compound & space group & system & method & remark & result \\
\hline
SnAs (tin monoarsenide) & R3m & two-dimensional crystal, 3 layers & rVV10 & - & workfunction 4.8 eV \\
AuGaS2 & Cc & - & DFT-PBEsol & - & polycrystalline shear wave velocity 1.631 km s⁻¹; θ$_{D}$ from the mean sound velocity 196.1 K \\
VAu$_{3}$ & P6$_{3}$/mmc & (0001)-oriented surface, 9.2 Å film & DFT-PBEsol & not the ground state & density of states N(E) averaged over approximately E$_{F}$ ± 0.2 eV 1.119 states/eV per atom; spin polarization near E$_{F}$ 65.21 %; maximum atom-resolved spin moment 2.390 μ_B \\
LaRhIn & P-62m & (10-10)-oriented surface, 6.5 Å film & hybrid DFT (HSE06) & - & workfunction 2.8 eV \\